| compound | space group | system | functional | result |
|---|---|---|---|---|
| Li₂ZrTeO₆ | R3 | substitutional niobium impurity at the tellurium site, 1 in 4 | GGA-PBEsol | net spin moment of the cell 0.999 μB; largest spin moment on one atom 0.133 μB |
| FeNiTe₂ | P3̄m1 | - | MACE-MPA-0 (machine-learned potential) | volume 19 Å³ per atom |